First-principles data

Crystal	Symmetry	System	Theory	Remark	Result
diamond cubic Si	Fd-3m	Au on Si's site next to Ga on Si's site, net spin 1 μB at charge +1 and 2 μB at charge 0	r2SCAN	the spin is unsure; this method missed its lab check	(+1/0) defect level above the top of the valence band 0.10 eV; (+1/0) defect level below the bottom of the conduction band 0.68 eV
W(110) (clean surface)	-	C atom (bonded to O and W; one of 3 alike) of intact adsorbed W(CO)6, coverage 0.88 per nm²	r²SCAN ΔSCF on r²SCAN+rVV10 geometries	its lab check passed, but had no case like this; partly dissociated, with a bond stretched by over 18%; at best metastable, as a reacted form is lower	C 1s core-level binding energy relative to E_F (calibrated against one experimental peak) 286.03 eV
β-Si₃N₄(0001) with surface group densities of 6.0 nm⁻² for NH₂ and 6.0 nm⁻² for NH	-	etch step (*N)2(*NH)Si(CH3) + HF(g) + H2O(g) → (*N)2SiF(CH3)···*NH2 + H2O(g) (HF adding across the Si-N back bond (to *NH), with H2O as the proton's relay), 1.50 nm² cell	HSE06-D3(BJ)//r²SCAN+rVV10	r2SCAN+rVV10 missed its lab check on barriers; a better way to the gas may need less; a proton is already shared or passed in the adsorbed state	maximum energy increase from any state to any later state along the reaction path, counting desorption 1.99 eV
clean RuAl(110) surface	-	ordered monolayer of the thiol C11H24S (R-SH → RS* + ½ H2, R = undecyl), 5.32 molecules per nm², 2 per cell	BEEF-vdW on rev-vdW-DF2 geometries	this kind of calculation missed its lab check; r2SCAN+rVV10's magnetism here may be an artefact; such changes were mostly too negative	work function shift relative to the uncoated surface -1.32 eV
HCHO adsorbed on Mo(110) precovered with 10.7 F per nm²	-	1.12 nm² cell	optB88-vdW//rev-vdW-DF2	the same calculation in rev-vdW-DF2 missed its lab check on clean surfaces; the layer rearranges into a higher form than its reference, and a lower one may exist; the layer has a lower arrangement that the search missed	adsorption energy, with more negative values meaning stronger binding -1.98 eV; ΔΔE_ads vs. clean surface (positive = weaker binding) 0.35 eV
amorphous GeS2	-	reaction S-S + H2 → S-H + H-S of one molecule with one S-S bond, at one 2.06 Å bond picked for a low transition state, for a low product and as typical, with the attacked S bonded to 1 S and 1 Ge, and the leaving S to 1 S and 1 Ge at an angle of 101° to the bond	PBE0-D3(BJ) on r²SCAN+rVV10 geometries	barely checked against measurements; a learned potential made the glass; other bonds change too; probably about 0.2 eV too low, to judge by coupled cluster on molecules	energy of the activated complex relative to the free gas and the bare glass 2.09 eV; barrier height from the molecule's lowest-energy configuration adjacent to the bond 2.24 eV
alpha-As₂Te₃	C2/m	Nb-on-As substitution, on the 4i site with 6 Te neighbours at a mean 2.87 Å	HSE06	this charge state isn't settled	minimum Nb–Te interatomic distance in charge state +2 2.57 Å; off-center displacement of Nb (charge state +2) 0.06 Å; minimum Nb–Te interatomic distance in charge state +1 2.73 Å; off-center displacement of Nb (charge state +1) 0.21 Å; minimum Nb–As interatomic distance in charge state -2 2.60 Å; off-center displacement of Nb (charge state -2) 0.68 Å
interstitial H in amorphous In-Ga-Zn oxide (In:Ga:Zn = 4:1:1)	-	Fermi level at the conduction band minimum, against ½H2	HSE06	a learned potential made the glass; not checked against measurements	root-mean-square deviation of the formation energy from its site average, charge +1 0.23 eV